Calculated properties

crystal & symmetry & case & method & remark & result \\
\hline
InGaS$_{2}$Se & Cm & (010) slab, d$_{slab}$ = 7.6 Å & DFT (LDA) & - & electron affinity χ 4.41 eV \\
VAu & P4/nmm & neutral oxygen interstitial (O$_\text{i}$), 32 atoms/cell & DFT-HSE06 & - & DOS within ~0.4 eV of E$_{F}$ 0.576 states/eV per atom \\
In$_{3}$Ga$_{3}$Al$_{2}$P$_{8}$ & P222 & boron at the aluminum position (B$_\text{Al}$), 1 in every 4 substituted & DFT-HSE06 & - & energy of substitution 2.07 eV \\
Ca4SnGeTe6 & C2/m & - & MACE-MPA-0 (machine-learned potential) & doubtful: the cell and its end members may not have kept one structure & mixing enthalpy with respect to Immm Ca$_{2}$SnTe$_{3}$ and Immm Ca$_{2}$GeTe$_{3}$ -1.220 meV per atom \\
RbIn$_{5}$S$_{8}$ & C2/m & arsenic at the sulfur position (As$_\text{S}$) (site 4 of 4), 1 in every 16 substituted & r2SCAN+rVV10 & - & net μ$_{spin}$ per cell 1 Bohr magnetons; maximum site-projected spin moment 0.378 Bohr magnetons \\
PbGe$_{2}$F$_{6}$ & C2/m & (010) slab, d$_{slab}$ = 13.9 Å & OFR2 & - & electron affinity χ 2.33 eV \\
ordered Cd$_{0.125}$Zn$_{0.875}$O & P3m1 & neutral missing zinc atom (v$_\text{Zn}$) (site 6 of 7), vs. pure elements, 64 atoms/cell & r2SCAN+D4 & - & formation energy 6.09 eV \\
Y$_{2}$SnC & P6$_{3}$/mmc & (11$\bar{2}$0) slab, d$_{slab}$ = 5.4 Å & DFT-r2SCAN & doubtful & DOS within ~0.2 eV of E$_{F}$ 0.413 states/eV per atom \\
BaMoO3 & P63/mmc & neutral Ba vacancy (site 1 of 2), 40-atom cell & DFT-r2SCAN & - & mean outward relaxation of the nearest neighbours around the defect 0.038 Å; largest displacement magnitude among host-lattice atoms 0.093 Å \\
MgSc3Ir2 & P4/mmm & (110) surface, 8.8 Å film & DFT-PBEsol & - & calculated energy gap 0.00 eV \\
TiAu8 & I4/mmm & Pd substituting for Au (next to 11 Au and 1 Ti), 1 in 24 & DFT-HSE06 & - & energy of substitution -0.57 eV \\
Ba5AgZn4 & P4/mmm & (101) surface, 11.8 Å film & BEEF-vdW & - & DOS within ~0.2 eV of E$_{F}$ 0.929 states/eV per atom \\
PtAgCu2 & I4/mmm & - & MACE-MPA-0 (machine-learned potential) & - & G$_{H}$ 43.03 GPa; VRH Young's modulus 117.0 GPa; C$_{11}$ 197.4 GPa; C$_{12}$ 93.96 GPa; C$_{13}$ 131.2 GPa; C$_{33}$ 145.8 GPa \\
KCuSe & P6$_{3}$/mmc & arsenic at the selenium position (As$_\text{Se}$), 1 in every 8 substituted & DFT-PBEsol & doubtful & net μ$_{spin}$ per cell 0.329 Bohr magnetons; maximum site-projected spin moment 0.038 Bohr magnetons \\
CoTeBr & Pmmn & - & rVV10 & - & ΔE$_{f}$ -0.35 eV/atom \\
ScLuS$_{3}$ & Pnma & - & HSE12s & - & calculated energy gap 2.73 eV \\
Sr2BeP2 & Cmc21 & (100) surface, 7.9 Å film & HSEsol+SOC & - & valence band maximum below the vacuum level 4.24 eV \\
La$_{2}$GeI$_{2}$ & P$\bar{3}$m1 & - & r2SCAN+rVV10 & - & effective mass of electrons 0.36 m0 \\
Y2ZrPd9 & P4/mmm & neutral H interstitial, 24-atom cell, from the pure elements & DFT-PBEsol & - & formation energy -0.48 eV \\
Ga$_{2}$AlP$_{3}$ & P3m1 & indium at the aluminum position (In$_\text{Al}$) (site 1 of 2), 1 in every 8 substituted & DFT (LDA) & - & calculated largest gap near E$_{F}$ 1.402 eV; calculated energy gap between occupied and unoccupied states 1.402 eV \\
Ga$_{3}$Al$_{2}$P$_{4}$Sb & Cm & (010) slab, d$_{slab}$ = 3.9 Å & DFT-r2SCAN & - & calculated E$_{g}$ (direct) 2.240 eV \\
Ti$_{3}$SiN$_{2}$ & P6$_{3}$/mmc & tin at the silicon position (Sn$_\text{Si}$), 1 in every 8 substituted & PET-OMAD-S (machine-learned potential) & - & energy of substitution 0.97 eV \\
Sn$_{2}$PtS$_{6}$ & R$\bar{3}$ & isolated sheet, 1 layer thick & rev-vdW-DF2 & - & ΔE$_{f}$ -0.47 eV/atom \\
FePd3 & I4/mmm & neutral Pd vacancy (site 3 of 3), 32-atom cell, Pd-rich & DFT-r2SCAN & - & formation energy 1.43 eV \\
Y$_{3}$AlInN$_{5}$ & Imm2 & - & SevenNet-0 (machine-learned potential) & - & ΔE$_{f}$ -1.12 eV/atom \\
LaZrSi & P4/nmm & (100) slab, d$_{slab}$ = 6.4 Å & DFT-r2SCAN & - & mean nearest-neighbour distance 2.891 Å; height difference between the highest and lowest nuclei in the film 4.323 Å; minimum interatomic distance 2.724 Å \\
HfSeTe & Cm & - & rev-vdW-DF2 & - & DOS within ~0.4 eV of E$_{F}$ 0.211 states/eV per atom \\
HgZn4STe4 & Imm2 & (100) surface, 8.5 Å film & r2SCAN+D3(BJ) & doubtful: it includes the strain energy of another functional's geometry & surface formation energy 0.41 J m⁻² \\
Mo$_{4}$S$_{2}$Se$_{3}$Te$_{3}$ & P1 & arsenic at the tellurium position (As$_\text{Te}$) (site 3 of 3), 1 in every 6 substituted & r2SCAN+D3(BJ) & - & energy of substitution 0.73 eV \\
ZrMoSeTe3 & P3m1 & neutral Te vacancy (site 3 of 3), 24-atom cell, from the pure elements & optB86b-vdW & doubtful: it includes the strain energy of another functional's geometry & formation energy 1.56 eV \\
In$_{6}$AlP$_{3}$As$_{4}$ & Cm & - & DFT-r2SCAN & - & a 6.720 Å; lattice constant b 3.904 Å; lattice parameter c 22.82 Å \\
K$_{2}$TiF$_{5}$ & Immm & - & DFT-PBEsol & - & V/N 16.8 Å³ per atom \\